1. gallium(III) arsenide, Clᵢ: r²SCAN nearest-neighbour Cl–Ga distance, charge state +1 2.25 angstrom, nearest-neighbour Cl–Ga distance, charge state -1 2.45 angstrom